a-TiSi2O6, one CH4 molecule, at one cell's bottleneck, in a ring of 4 Ti, 4 Si and 8 O atoms, centred 1.79 Å from the nearest atom of the undisturbed glass, closest contact H to O 2.20 Å, at the transition state | r²SCAN+rVV10 (remark: a learned potential made the glass; bonds of the glass change) | total Bader charge of the molecule 0.00 e | max. bond length (molecule) 1.086 Å | maximum displacement d_max of any glass atom 1.03 Å | host strain energy 1.27 eV